First-principles data

| crystal | space group | system | theory | a-axis lattice constant [Å] | lattice constant b [Å] | unit cell dimension c [Å] | density [g/cm3] | average nearest-neighbor distance [Å] | min. B–1NN distance [Å] |
|---|---|---|---|---|---|---|---|---|---|
| TaNi2B4 | Immm, No. 71 | at 4.5 GPa | r2SCAN meta-GGA | 3.014 | 3.163 | 12.40 | 9.598 | 1.928 | 1.756 |